Simulation summary

Ca2AuP [Cm]
functional: r²SCAN+rVV10
theoretical band gap: 0.45 eV

Ba5Mg [P4/mmm], (110) surface, 9.2 Å film
functional: HSE
theoretical band gap: 0.00 eV

RbCrCl3(110) [C2/c], 12.0 Å film
functional: GGA-PBEsol
remark: not the ground state
theoretical band gap: 0.51 eV

Ta2Fe3Co, (10-10) film, about 12 Å thick (on the ordered crystal's own axes), with Mo for the outermost Fe
functional: vdW-DF2
theoretical band gap: 0.00 eV

Li4BaAs2(11-20) [R-3m], 11.1 Å film
functional: mBEEF
theoretical band gap: 1.36 eV

Sn2Ag3AuIn2Bi2 [P3m1]
functional: HSE
theoretical band gap: 0.00 eV

Zr2VN2 [C2/m], (110) surface, 12.3 Å film
functional: HSE
theoretical band gap: 0.00 eV

CaZnAs [C2/m], (010) surface, 6.3 Å film
functional: r²SCAN+rVV10
theoretical band gap: 0.34 eV

Re2SeTe3 [P-1], sheet, 1 layer
functional: HSE06+D3
theoretical band gap: 1.56 eV

Pd13Sn2 [P-1], (100) surface, 9.0 Å film
functional: DFT-LDA
theoretical band gap: 0.00 eV

Sc2O [P-3m1], (11-20) surface, 6.4 Å film
functional: vdW-DF3-opt1
theoretical band gap: 0.00 eV

TaW6(100) [I4/mmm], 7.9 Å film
functional: HSE03
theoretical band gap: 0.00 eV

Pd8Sn3 [C2/m]
functional: r²SCAN+rVV10
theoretical band gap: 0.00 eV

FeGaGe [Fddd], (010) surface, 6.4 Å film
functional: HSE12s
theoretical band gap: 0.00 eV

Hf2Ni [I4/mcm], (100) surface, 9.5 Å film
functional: TM
theoretical band gap: 0.00 eV
lab value: bulk Hf2Ni (C16, I4/mcm): band gap 0 eV (a metal, no gap)

GdPdSb, (10-10) film, about 8 Å thick
functional: r²SCAN
theoretical band gap: 0.00 eV

Mo2SeTe3 [C2/m], 2D sheet, 1 layer
functional: GGA-PBEsol
theoretical band gap: 1.15 eV

RuNi4(001) [Immm], 18.6 Å film
functional: r²SCAN
theoretical band gap: 0.00 eV

Pt2ZnGe2(11-20) [P-3m1], 8.6 Å film
functional: HSE
theoretical band gap: 0.00 eV

GdZnPO(11-20) [R-3m], 9.7 Å film
functional: r²SCAN
theoretical band gap: 1.40 eV

Ti2VGe6 [C222]
functional: HSE
theoretical band gap: 0.00 eV

CaLa4Y(110) [P4/mmm], 10.4 Å film
functional: HSEsol
theoretical band gap: 0.00 eV

TaCo4Al3 [I4/mmm], (100) surface, 8.2 Å film
functional: HSE12
theoretical band gap: 0.00 eV

Sc4GaGeC2 [P-6m2], (11-20) surface, 6.5 Å film
functional: HISS
theoretical band gap: 0.00 eV

TaVSn2Se8 [P-1]
functional: MS-B86bl
theoretical band gap: 0.00 eV

NiSbAs(100) [Pmn2_1], 9.3 Å film
functional: HSE
theoretical band gap: 0.00 eV

BaCa3Sr4Cd8 [R3m]
functional: HISS
theoretical band gap: 0.00 eV

Li2Ba2ThS5(100) [C2/m], 12.0 Å film
functional: GGA-PBEsol
theoretical band gap: 1.92 eV

AgAl(100) [P4/mmm], 4.3 Å film
functional: HSE
theoretical band gap: 0.00 eV

MgCd3Te2Se2 [Cmm2]
functional: DSH
theoretical band gap: 1.95 eV

ScAgF4(010) [P2_1/c], 10.3 Å film
functional: HISS
theoretical band gap: 5.10 eV

K2SCl6 [Fm-3m]
functional: WC
theoretical band gap: 1.97 eV